Simulation summary

formula; symmetry; case; theory; remark; result
Ga4In2Sb3As3; P3m1, No. 156; -; HSE; doubtful: the step to a band edge, which was taken from another method's bands, may not hold here; calculated energy gap between occupied and unoccupied states 0.000 eV
Ga3TlGe4Te4; P1, No. 1; point defect Zn(Ga) (site 2 of 3), 1/6 substitution; r2SCAN+D3(BJ); -; calculated energy gap between occupied and unoccupied states 0.000 eV
Ta2O5; Cmmm, No. 65; point defect P(O) (site 3 of 3), 20% P substitution; GGA-PBEsol; -; calculated energy gap between occupied and unoccupied states 0.000 eV
Pt2SSe2Te; -; Ga substituting for Pt (next to 3 Se and 3 Te) in a sheet, 1 in 8; PBE+D3(BJ); -; calculated energy gap between occupied and unoccupied states 0.000 eV
In2Hg5Te8; I-4m2, No. 119; point defect Ga(Hg) (site 1 of 2), 1/10 substitution; GGA-PBEsol; -; calculated energy gap between occupied and unoccupied states 0.000 eV
Cd3Se2Te; P3m1, No. 156; point defect Sb(Se) (site 1 of 4), 25% Sb substitution; GGA-PBEsol; -; calculated energy gap between occupied and unoccupied states 0.000 eV
In3As2Sb; P3m1, No. 156; point defect V(Sb)^0, supercell of 24 atoms; GGA-PBE; -; calculated energy gap between occupied and unoccupied states 0.000 eV
SnSi2; P3m1, No. 156; -; PBE+rVV10L; -; calculated energy gap between occupied and unoccupied states 0.015 eV
rock-salt SnTe; Fm-3m; Ga substituting for Sn, 1 in 16; AM05; -; calculated energy gap between occupied and unoccupied states 0.000 eV
MoSeTe; P-6m2, No. 187; point defect Nb(Mo) (next to 3 Se and 3 Te), 25% Nb substitution; DFT-LDA; doubtful: the moment doesn't fit the electron count, so bands are partly filled on this k-mesh; calculated energy gap between occupied and unoccupied states 0.000 eV
ZnK4P2; R-3m, No. 166; point defect Si(P), 1/8 substitution; HSE; -; "calculated energy gap between occupied and unoccupied states 0.769 eV; maximum local spin moment 0.188 μB"
Ge2Sb2Te5; Cm, No. 8; -; r²SCAN; -; calculated energy gap between occupied and unoccupied states 0.045 eV
Si2GeSn; P-4m2, No. 115; point defect Al(Si), 1/16 substitution; GGA-PBE; -; calculated energy gap between occupied and unoccupied states 0.000 eV
SnSSe; P3m1, No. 156; point defect Nb(Sn) (site 2 of 2), 25% Nb substitution; PBE+D3(BJ); doubtful: the moment doesn't fit the electron count, so bands are partly filled on this k-mesh; calculated energy gap between occupied and unoccupied states 0.000 eV
Sr3AsBr3; Pm-3m, No. 221; point defect V(As)^0, supercell of 28 atoms; GGA-PBEsol; -; calculated energy gap between occupied and unoccupied states 0.000 eV
TiO2; Imma, No. 74; point defect N(O) (site 1 of 2), doped with 2.78% nitrogen and biaxially strained by +3% in the (100) plane; HSE03; -; "calculated energy gap between occupied and unoccupied states 2.058 eV; net spin magnetization integrated over the cell 1 μB; maximum local spin moment 0.598 μB"